Crystal	Symmetry	Case	expt.	Theory	Remark	Result
tetragonal lead hafnium titanium oxide Pb2HfTiO6	P4mm, no. 99	-	-	MACE-MPA-0 (machine-learned potential)	-	stiffness matrix element C11 240.1 GPa; stiffness matrix element C12 75.09 GPa; stiffness matrix element C13 80.37 GPa; stiffness matrix element C33 104.1 GPa; stiffness matrix element C44 -125.8 GPa
SSb2Te2	-	2D sheet, +0.75% biaxial strain in its plane	-	DFT (PBEsol)	doubtful	E_vac − E_VBM 5.79 eV
orthorhombic BaO2SV	Pmm2, no. 25	+2.25% uniaxial strain along [010]	-	DFT (PBEsol)	-	N(E) within ~0.2 eV of EF 0.453 states/eV per atom; degree of spin polarisation around EF 78.82 %; maximum site-projected spin moment 0.721 Bohr magnetons
monoclinic BiSSe	C2/m, no. 12	-	-	PET-OMat-S+D3(BJ) (machine-learned potential)	-	volume per atom 24.7 Å3/atom
trigonal AlGa2PSb2	P3m1, no. 156	+2.25% biaxial strain in the (0001) plane	-	DFT (PBEsol)	-	volume per atom 26.8 Å3/atom
orthorhombic tin magnesium oxide Sn3MgO4	Amm2, no. 38	-0.8% biaxial strain in the (001) plane	-	PET-MAD-S 1.6+D3(BJ) (machine-learned potential)	-	strain energy per atom 1.346 meV atom⁻¹; half-trace of the in-plane stress tensor (compression negative) -1.570 GPa
1T-Se2Sn	-	-2.25% uniaxial strain along [1-100]	unstrained Se2Sn (CdI2 type, P-3m1): smallest direct gap 1.97 eV (single crystal, 77 K, allowed direct transitions, optical absorption edge)	GW (G0W0 from PBEsol)	-	theoretical lowest direct bandgap 1.504 eV
In2GaAlN4	Pm	+2% uniaxial strain along [010]	-	GFN1-xTB (tight binding)	-	strain energy per atom 1.721 meV atom⁻¹; longitudinal stress in uniaxial tension (+) or compression (−) 1.971 GPa